Compound; Space group; Theory; Result
Y3AlSe6; Cmc21, no. 36; Boltzmann equation in r2SCAN+rVV10; "share of the lattice thermal conductivity that is tunnelling between modes at 300 K by the Boltzmann equation in r2SCAN 8.70 %; ratio of the best direction's lattice thermal conductivity to the worst's at 300 K by the Boltzmann equation in r2SCAN 1.38; lattice thermal conductivity in its worst direction at 300 K by the Boltzmann equation in r2SCAN 2.00 W/(m K); mean width of the phonons, as a share of their frequency, at 300 K by the Boltzmann equation in r2SCAN 1.32 %; mean lattice thermal conductivity in r2SCAN with dispersion forces at 300 K 2.48 W/(m K)"
AgCd2GaTe4; I-42m, no. 121; strained cells' stresses (r2SCAN+rVV10); longitudinal modulus, as AMSET was given it 66 GPa
Ni3C; R-3c; r2SCAN meta-GGA; "ratio of the second-greatest to the greatest of the three principal plasma energies 0.82; share of sunlight that a flat surface absorbs 43 %; transmittance of daylight through a film 10 nm thick 30 %; plasmonic quality −ε1/ε2 at 633 nm 0.18; reflectance at 633 nm 54 %; contrast of the reflectance between polarisations at 633 nm 11 points"
HfMo2O6; P42/mnm, no. 136; r2SCAN meta-GGA; formation energy -2.58 eV per atom
La2PdSe3 (101) surface; Pnma, no. 62; r2SCAN+rVV10; ionization potential 3.86 eV
ScCu4Hg; F-43m, no. 216; r2SCAN meta-GGA; net magnetic moment 0.00 μB per atom
Mg2TaN3; Cmc21, no. 36; G₀W₀@r2SCAN (with r2SCAN's spin-orbit coupling added); "calculated least direct gap by G0W0 with spin-orbit coupling 4.80 eV; calculated excess of the least direct gap over the band gap by G0W0 with spin-orbit coupling 0.19 eV"
Pr3Rh2Sn7; Cmmm, no. 65; r2SCAN meta-GGA; bulk modulus 81 GPa